Task: estimate the SevenNet-0 (machine-learned potential) result for ordered Sc0.8Al0.2N (space group No. 139).
Answer: cell volume per atom 10.9 Å^3/atom

Task: estimate the PET-OMat-S (machine-learned potential) result for Cu6GaPb (space group No. 25).
Answer: cell volume per atom 14.2 Å^3/atom

Task: estimate the DFT-PBEsol result for ordered Sn0.125Si0.875 (space group No. 38) (-1% biaxial strain in the (001) plane).
Answer: cell volume per atom 21.4 Å^3/atom

Q: What does DFT-PBEsol give for KAlSTe (space group Pmm2)?
A: The cell volume per atom is 31.6 Å^3/atom.